First-principles data

| Compound | Space group | Theory | n(0) | Electronic contribution to the dielectric constant | RI at 589 nm | Birefringence in the long-wavelength limit | Δn(589 nm) | Abbe's number |
|---|---|---|---|---|---|---|---|---|
| Cu2NiO3 | Pmmn | r2SCAN+U shifted to the HSE06 gap | 2.52 | 6.35 | 2.73 | 0.699 | 0.946 | 8.4 |